Calculated properties

| Formula | Case | Method | Remark | Reaction energy of the ligand's uptake [eV] |
|---|---|---|---|---|
| (100) AgCl surface | reaction Ag* + Cl* + H(Me2amd)(g) → Ag(Me2amd)* + HCl(g) (Me2amd = N,N'-dimethylacetamidinate) at a top Ag atom (originally bonded to 4 Cl), 1.81 nm² cell | rev-vdW-DF2//r²SCAN+rVV10 | not checked against measurements; the whole slab distorted, so it may not be the real surface | 0.33 |